Simulation summary

compound & symmetry & method & remark & calculated smallest direct gap [eV] \\
\hline
Pb3SSe2 & I4/mmm & WC & doubtful: the gap is so narrow that the bands may be crossed or inverted & 0.092 \\